First-principles data

[VASP (PBE)] Sb solute in (001)-oriented Si in contact with Br at Δμ = −0.47 eV: surface energy = 0.773 J/m², clearing potential = -0.938 eV, mean surface stress = -0.0959 N/m, distance to a phase boundary = 0.43 eV, segregation energy = -1.66 eV